Computed values

Cu(acac)2/O$_2$ thermal ALD of Cu on the Cu(111) substrate with an extra H$_2$ step ending each cycle, doses: 10 Pa for 2 s then 100 Pa for 10 s then 100 Pa for 10 s, with 5 s purges, acac: acetylacetonate
functional: a mean-field microkinetic model on rev-vdW-DF2 (worse than guessing on published processes)
remark: this model missed its lab check; the precursor already loosens a ligand as it lands; the model has no sink for the precursor's carbon, so any that stays limits growth; saturation is unsure, as dense layers rebuild the surface; self-limited growth
net Cu atom uptake per ALD cycle at 100 °C: 2.7 atoms/nm²
net Cu atom uptake per ALD cycle at 200 °C: 3.6 atoms/nm²
net Cu atom uptake per ALD cycle at 300 °C: 11 atoms/nm²